Gd2Ni3B6 (gadolinium nickel boride) [Cmmm, No. 65] was studied in a learned potential, quasi-harmonic to first order, on a structure that the potential relaxed and DFT didn't, where its orientationally averaged coefficient of linear thermal expansion α at 300 K from a machine-learned interatomic potential equals 8.1 ppm/K, its average linear CTE (300–1000 K, MLIP) equals 9.6 ppm/K, its Grüneisen parameter γ at 300 K (MLIP) equals 1.51, its thermal pressure coefficient αK_T at 300 K (MLIP) equals 4.33 MPa/K, its MLIP-predicted coefficient of thermal expansion α_a at 300 K equals 7.2 ppm/K and its linear thermal expansion coefficient along the b axis at 300 K from a machine-learned potential equals 4.7 ppm/K.